First-principles data

We ran r²SCAN on oxygen-vacancy–nitrogen complex near the interface of an amorphous Al$_2$O$_3$ film on amorphous InGaZn$_4$O$_7$ (depth in a-InGaZn$_4$O$_7$ = 0.2 Å, relative to interface 2) (remark: one site in one model; a metastable level in HSE06; the glass itself may hold the carrier; the same calculation in HSE06 missed its lab check) and found that its transition level above valence band of amorphous InGaZn4O7 (0/-1) is 0.87 eV.

We ran HISS on N substituting for O, with H added, near the a-HfO$_2$/a-InGaZn$_4$O$_7$ interface (depth in a-InGaZn$_4$O$_7$ = 0.5 Å, relative to interface 1) (remark: one site in one model; the passivant doesn't stay bonded at the defect; its depth differs with its charge; the same calculation in HSE06 missed its lab check) and found that its transition level above valence band of amorphous InGaZn4O7 (+3/+2) is 2.28 eV, its transition level above valence band of amorphous InGaZn4O7 (+3/0) is 2.22 eV and its transition level above valence band of amorphous InGaZn4O7 (+2/0) is 2.19 eV.